1. chalcopyrite copper indium selenide (I-42d, No. 122), point defect Ni_Cu, 1 in 8: r2SCAN net spin magnetisation per cell 1.074 μB, highest spin magnetic moment among all atomic sites 0.842 μB
2. monoclinic Sr2CoZnO2Se2 (Cm, No. 8), point defect F_O (next to 1 Zn), 1 in 8: LDA+U (remark: doubtful) net spin magnetisation per cell 0.185 μB, highest spin magnetic moment among all atomic sites 2.378 μB